Simulation summary

At the r²SCAN+rVV10 level, Mg$_3$Te$_2$Se (No. 9) shows a calculated direct gap E$_g$,dir with spin-orbit coupling included of 2.75 eV.
At the r²SCAN+rVV10 level, Mg$_2$I$_3$Cl (No. 12) shows a calculated direct gap E$_g$,dir with spin-orbit coupling included of 3.99 eV.